Compound, Symmetry, Case, Method, Result
SiC, P63mc, "recoiling Si atom, 4H polytype, on one of the polytype's inequivalent sites, bonded to 4 C, 192-atom cell at 0 K, kicked about 3° off [10-10], 17° from pointing at a bonded neighbour, on a line that passes 0.5 Å from the C atom 1.8 Å ahead", r2SCAN molecular dynamics, maximum displacement of the primary knock-on atom after a recoil of 29.7 eV 1.94 Å
aluminium nitride, "P63mc, hexagonal", "N primary knock-on atom (PKA), hexagonal wurtzite lattice, struck atom bound to 4 aluminum atoms, cell of 192 atoms at 0 K, knocked in the [-0.37 1 -0.63 0.32] direction, 20° from heading straight for a bonded atom, initial line of flight missing the aluminum atom 1.8 Å ahead by 0.7 Å", r2SCAN molecular dynamics, maximum displacement of the primary knock-on atom after a recoil of 11.9 eV 0.81 Å; maximum displacement of the primary knock-on atom after a recoil of 17.2 eV 1.07 Å; maximum displacement of the primary knock-on atom after a recoil of 20.6 eV 1.30 Å; maximum displacement of the primary knock-on atom after a recoil of 24.8 eV 2.12 Å; maximum displacement of the primary knock-on atom after a recoil of 29.7 eV 2.65 Å; maximum displacement of the primary knock-on atom after a recoil of 35.7 eV 2.64 Å
hafnium(IV) oxide, -, "O primary knock-on atom (PKA), monoclinic baddeleyite structure, axes a < b < c, β = 99°, bonded to 3 Hf, 192-atom cell at 0 K, kicked along [0.79 -1 0.68], 33° from pointing at a bonded neighbour, on a line that passes 1.0 Å from the O atom 2.6 Å ahead", r2SCAN molecular dynamics, maximum displacement of the primary knock-on atom after a recoil of 29.7 eV 5.45 Å
aluminum(III) oxide, -, "O primary knock-on atom (PKA), corundum lattice, primary knock-on atom with 4 bonds to Al, 190-atom simulation cell at 0 K, initial velocity along [-0.23 1 -0.77 0.51], 55° off the direction of a bond partner, impact parameter 0.7 Å for the O atom 2.6 Å ahead", r2SCAN molecular dynamics, maximum displacement of the primary knock-on atom after a recoil of 35.7 eV 4.25 Å; maximum displacement of the primary knock-on atom after a recoil of 39.1 eV 5.05 Å; maximum displacement of the primary knock-on atom after a recoil of 42.8 eV 5.51 Å
trisilicon tetranitride, -, "N primary knock-on atom (PKA), β-Si3N4 structure, PKA off the threefold axes with 3 Si neighbors, 182-atom supercell, 0 K, recoil direction [0.1 -0.05 -0.05 1], 38° from the direction to a bonded neighbor, impact parameter 1.1 Å with the Si atom 1.4 Å ahead", r2SCAN molecular dynamics, maximum displacement of the primary knock-on atom after a recoil of 11.9 eV 1.36 Å; maximum displacement of the primary knock-on atom after a recoil of 14.3 eV 1.57 Å; maximum displacement of the primary knock-on atom after a recoil of 17.2 eV 1.85 Å; maximum displacement of the primary knock-on atom after a recoil of 18.8 eV 2.04 Å; maximum displacement of the primary knock-on atom after a recoil of 20.6 eV 4.11 Å